At the a mean-field microkinetic model on optB88-vdW//rev-vdW-DF2 (worse than guessing on published processes) level, thermal ALD of Mo on Mo(110) from MoO2Br2, then CH3OH (doses: 10 Pa for 2 s then 100 Pa for 10 s, with 5 s purges) (remark: this model missed its lab check; saturation is unsure, as dense layers rebuild the surface; no growth of Mo; that may be false, as this functional puts deposition too far uphill) shows a net Mo growth per cycle (100 °C) of 0.00 atoms/nm², a net Mo growth per cycle (200 °C) of 0.00 atoms/nm² and a net Mo growth per cycle (300 °C) of 0.00 atoms/nm².